Calculated properties

AgAlOSe [Pmm2], at 2 GPa by PBEsol+D3(BJ) -> average DOS within approximately ±0.2 eV of the Fermi level 0.318 states/eV per atom, mean magnitude of the group velocity on the Fermi surface 4.898 10⁵ m/s